Within HSE06, Cs2KHS2O8 in C2/m (in the Cs2KHSe2O8 lattice) is found to have a mean distance to the nearest neighbour of 1.749 Å and a mean distance from the S site to its 4 nearest neighbours of 1.483 Å.